Simulation summary

Compound; Symmetry; Functional; Result
GaIrS; Pmn21; r²SCAN; "second-order elastic constant C11 252 GPa; second-order elastic constant C12 91.7 GPa; second-order elastic constant C13 45.3 GPa; second-order elastic constant C22 272 GPa; second-order elastic constant C23 104 GPa; second-order elastic constant C33 285 GPa"
SnRhRu2Sc4; R-3m; r²SCAN; "second-order elastic constant C11 203 GPa; second-order elastic constant C12 108 GPa; second-order elastic constant C13 89.1 GPa; second-order elastic constant C33 214 GPa; second-order elastic constant C44 54.6 GPa; second-order elastic constant C14 -13.9 GPa"
SrP5; P21/m; r²SCAN; "second-order elastic constant C11 37.2 GPa; second-order elastic constant C12 33.0 GPa; second-order elastic constant C13 23.3 GPa; second-order elastic constant C22 116 GPa; second-order elastic constant C23 22.2 GPa; second-order elastic constant C33 108 GPa"
BiScS3; P21/m; r²SCAN+rVV10; "second-order elastic constant C11 70.8 GPa; second-order elastic constant C12 29.8 GPa; second-order elastic constant C13 28.3 GPa; second-order elastic constant C22 104 GPa; second-order elastic constant C23 25.2 GPa; second-order elastic constant C33 74.7 GPa"
Y2ScNi2; C2/m; r²SCAN; second-order elastic constant C46 -1.4 GPa
B2 ZnTb; -; r²SCAN; "second-order elastic constant C11 92.1 GPa; second-order elastic constant C12 50.0 GPa; second-order elastic constant C44 43.5 GPa"
AlNaH3BP2O10; C2/c; r²SCAN; "second-order elastic constant C44 72.4 GPa; second-order elastic constant C55 50.7 GPa; second-order elastic constant C66 63.9 GPa; second-order elastic constant C15 9.8 GPa; second-order elastic constant C25 -27.2 GPa; second-order elastic constant C35 -20.8 GPa"
C4H14Al2N2O10P2; P21/c; r²SCAN+rVV10; "second-order elastic constant C11 46.6 GPa; second-order elastic constant C12 32.0 GPa; second-order elastic constant C13 20.4 GPa; second-order elastic constant C22 104 GPa; second-order elastic constant C23 27.6 GPa; second-order elastic constant C33 91.1 GPa"
Sr5Ca3; P4/mmm; r²SCAN; "second-order elastic constant C11 22.2 GPa; second-order elastic constant C12 5.6 GPa; second-order elastic constant C13 12.3 GPa; second-order elastic constant C33 17.2 GPa; second-order elastic constant C44 10.7 GPa; second-order elastic constant C66 3.3 GPa"
Co3ZnO7; R-3; r²SCAN+U; second-order elastic constant C15 2.4 GPa
CuC2NH2Br; P-1; r²SCAN+rVV10; "second-order elastic constant C11 34.0 GPa; second-order elastic constant C12 13.5 GPa; second-order elastic constant C13 14.0 GPa; second-order elastic constant C22 20.4 GPa; second-order elastic constant C23 19.0 GPa; second-order elastic constant C33 44.0 GPa"
SnPdF6; R-3; r²SCAN; second-order elastic constant C15 -8.1 GPa